Task: estimate the r²SCAN result for Zr6Ti12O in R-3m.
Answer: bulk modulus 111 GPa

Q: What does r²SCAN give for Zr4Os2N in Fd-3m?
A: The bulk modulus is 204 GPa.

Q: What does r²SCAN give for Lu2Sn2O7 in Fd-3m?
A: The a-axis lattice thermal conductivity at room temperature (r2SCAN, phonon BTE) is 2.27 W m⁻¹ K⁻¹, the component of the lattice thermal conductivity tensor along b at room temperature (DFT-r2SCAN, BTE) is 2.27 W m⁻¹ K⁻¹, the lattice thermal conductivity along [001] at room temperature obtained by solving the BTE with r2SCAN force constants is 2.27 W m⁻¹ K⁻¹, the mean free path above which phonons carry half of the heat at room temperature (Boltzmann transport, r²SCAN) is 12.4 nm, the isotopically pure average lattice thermal conductivity at room temperature (r2SCAN, BTE) is 2.28 W m⁻¹ K⁻¹ and the four-phonon contribution to the total scattering rate of heat-carrying phonons at room temperature (BTE, r2SCAN) is 18.1 %.

Task: estimate the r2SCANh result for Ga2Ti2O7 in P21/c.
Answer: ε(0) 10.2

Q: What does r2SCAN+rVV10 give for orthorhombic MgGeN2 in Pna21?
A: The r2SCAN Boltzmann-transport lattice thermal conductivity κl along the best-conducting direction at room temperature is 68.73 W m⁻¹ K⁻¹.

Q: What does r²SCAN give for orthorhombic Ba₂Pt₃Ge₅ in Ibam, #72?
A: The magnetization M is 0.00 μB/atom.

Task: estimate the r²SCAN result for the (001) surface plane of tetragonal Hf₂PdSb₃ in P4̄m2, #115.
Answer: electron work function 4.84 eV

Q: What does HSE06 give for Cd4Se3S in R3m (temperature: 300)?
A: The κph at room temperature along the most thermally conductive direction, from the BTE at the HSE06 level is 8.26 W m⁻¹ K⁻¹, the average lattice thermal conductivity without isotope scattering at room temperature from the Boltzmann transport equation using HSE06 is 8.34 W m⁻¹ K⁻¹, the relative weight of the four-phonon channel in the scattering of phonons that carry heat, from HSE06-based Boltzmann transport at room temperature is 33.9 %, the MFP below which phonons contribute 50% of κ_lat at room temperature (HSE06, BTE) is 226.0 nm, the lattice thermal conductivity κa at room temperature (Boltzmann transport, HSE06 hybrid functional) is 8.14 W m⁻¹ K⁻¹ and the κ_lat along the b axis at room temperature from the phonon Boltzmann equation in HSE06 is 8.14 W m⁻¹ K⁻¹.

Task: estimate the r2SCAN+rVV10 result for orthorhombic Al₅Sb₃Te₃ in Pmm2, #25.
Answer: Debye average elastic wave velocity (vm) 2.54 km/s, highest acoustic velocity v_max over all propagation directions 4.49 km/s, minimum acoustic velocity v_min over all propagation directions 1.65 km/s, characteristic acoustic impedance of the polycrystalline material 17.8 MRayl and Cahill–Watson–Pohl κL,min at room temperature 0.47 W m⁻¹ K⁻¹

Q: What does r2SCAN+rVV10 give for calcite-type ferric borate in R3̄c, #167?
A: The modulus of rigidity (G) is 104 GPa and the modulus of elasticity is 266 GPa.
Measurements on it find a shear modulus of 115.1 GPa (trigonal, 298 K, Hill average from measured single-crystal stiffnesses, Brillouin scattering).

Q: What does r²SCAN give for tetragonal GaOF in P4₁2₁2, #92?
A: The volume per atom is 11.2 Å³ per atom.

Q: What does r2SCAN+rVV10 give for the (101) surface plane of orthorhombic CsNO₃ (caesium nitrate) in Pmmn, #59?
A: The surface energy σ is 0.26 J/m².

Q: What does r²SCAN give for monoclinic La₃Ir₂O in C2/c, #15?
A: The width of the energy window where the principal components of Re ε differ in sign is 0.00 eV, the C* (CIE L*C*h) is 3, the color coordinate L* is 71, the red–green coordinate a* is 2, the b* value is -3 and the minimum plasma energy over polarizations is 1.72 eV.

Q: What does r2SCAN+rVV10 give for orthorhombic Ba₂YInTe₅ in Cmc2₁, #36?
A: The modulus of rigidity (G) is 18 GPa and the modulus of elasticity is 46 GPa.

Q: What does Boltzmann equation in PET-MAD, on a structure that the potential relaxed and DFT didn't give for FeSi4P4 in P1 (temperature: 300)?
A: The relative weight of the Wigner coherence term in κ_lat at room temperature (BTE with an ML interatomic potential) is 0.14 %, the four-phonon scattering rate normalized to the total rate for heat-carrying phonons at room temperature (BTE with MLP force constants) is 2.5 %, the phonon mean free path at 50% cumulative lattice thermal conductivity at room temperature (BTE, machine-learning potential) is 182.3 nm, the κph(300 K) along a from Boltzmann transport with a machine-learned force field is 53.12 W m⁻¹ K⁻¹, the κph,b (300 K, MLIP + BTE) is 53.51 W m⁻¹ K⁻¹ and the lattice thermal conductivity κL in the c direction at room temperature from the phonon BTE with a machine learning interatomic potential is 51.09 W m⁻¹ K⁻¹.

Task: estimate the r²SCAN result for the (10-1) surface of NbAs2 in C2/m.
Answer: surface energy σ 1.06 J/m²

Q: What does r²SCAN give for pyrochlore Lu₂V₂O₇ in Fd3̄m, #227?
A: The modulus of rigidity (G) is 99 GPa and the modulus of elasticity is 258 GPa.

Task: estimate the Boltzmann equation in the hybrid HSE06 result for monoclinic Sr₂Ru₃O₁₀ in C2, #5 (remark: without scattering by spins, k-mesh untested).
Answer: HSE06 anisotropy ratio (max/min) of the lattice thermal conductivity at room temperature 2.45, HSE06 lattice thermal conductivity along the least conductive direction at room temperature 1.40 W m⁻¹ K⁻¹ and orientationally averaged κph at room temperature from the BTE with HSE06 force constants 2.66 W m⁻¹ K⁻¹

Task: estimate the r2SCAN+rVV10 result for SrLaMgTaO6 in Pc.
Answer: volume per atom 12.6 Å³ per atom

Task: estimate the r²SCAN result for tetragonal Pb₂SnO₄ (lead orthostannate) in P4₂/mbc, #135.
Answer: ε(0) 12.8

Task: estimate the r2SCAN, with HSE06's ε∞ result for monoclinic SrLaMnNbO₆ in P2₁, #4.
Answer: ε(0) 30.2

Q: What does r²SCAN give for triclinic Mg₂In₆Sn in P1̄, #2?
A: The volume per atom is 25.2 Å³ per atom.

Task: estimate the r²SCAN result for the (130) surface plane of C49 titanium disilicide.
Answer: surface energy σ 1.73 J/m²

Q: What does r2SCAN+DMFT at 600 K with a fixed double counting give for cubic YCo in Pm3̄m, #221?
A: The PM-phase bandgap Eg in the DMFT calculation of optical spectra is 0.0 eV, the R(5000 nm) from DMFT is 88 % and the α_sol (flat surface, DMFT) is 42.4 %.